* bare wz-ZnO(10-10), etch step (*Br)2(*O)2(*OH)Zn → the surface without it + ZnBr2(g) (ZnBr2 leaving; once the site has reacted with 2 HBr), surface unit cell of 1.34 nm²: r2SCAN+rVV10 (remark: it's only for a move to another site; the saddle may be that of another motion) Zn–O separation at the saddle point (shortest of 3 bonds broken in the reaction) 1.99 Å, Zn–O separation at the saddle point (longest of 3 bonds broken in the reaction) 4.48 Å, Br-Zn interatomic distance at the saddle point, shorter of two bonds the reaction breaks 2.51 Å, Br-Zn distance at the transition state, a bond that the reaction breaks, longer of two 4.33 Å, minimum possible magnitude of the TS imaginary frequency 54 cm⁻¹